Computed values

| formula | symmetry | system | theory | remark | energy of formation [eV] |
|---|---|---|---|---|---|
| Zr2VCo3 | R-3m | neutral Zr vacancy, 24-atom cell, from the pure elements | HSE06 | doubtful: it includes the strain energy of another functional's geometry | 1.97 |
| monoclinic cadmium mercury zinc sulfide (Cd2HgZn2S5) | Cm | neutral Hg on the Zn site (Hg_Zn) (site 2 of 2), vs. pure elements, 30 atoms/cell | vdW-DF3-opt1 | doubtful: it includes the strain energy of another functional's geometry | 1.36 |
| monoclinic PtS2O8 | C2/m | neutral vacancy on the O sublattice (V_O) (site 3 of 3), vs. pure elements, 33 atoms/cell | r2SCAN+D3(BJ) | - | 2.43 |
| tetragonal La8IrPt5 intermetallic | I-4 | neutral vacancy on the La sublattice (V_La) (next to 3 Pt), vs. pure elements, 28 atoms/cell | PBEsol | - | 2.09 |
| tetragonal TiIn3 intermetallic | I4/mmm | neutral In on the Ti site (In_Ti), Ti-rich case, periodic cell with 36 atoms | HSE06 | doubtful: it includes the strain energy of another functional's geometry | 1.73 |
| rhombohedral Ca3Cu4 intermetallic | R-3 | neutral interstitial Ca (Ca_i), Cu-rich case, periodic cell with 28 atoms | HSE06 | doubtful: it includes the strain energy of another functional's geometry | 1.81 |
| La3AlO | Pm-3m | neutral La vacancy, 40-atom cell, from the pure elements | r²SCAN | doubtful | 1.68 |
| trigonal Zr4Sn2CN | P-3m1 | neutral Sn on the Zr site (Sn_Zr) (next to 3 C), vs. pure elements, 32 atoms/cell | PBEsol | - | 4.13 |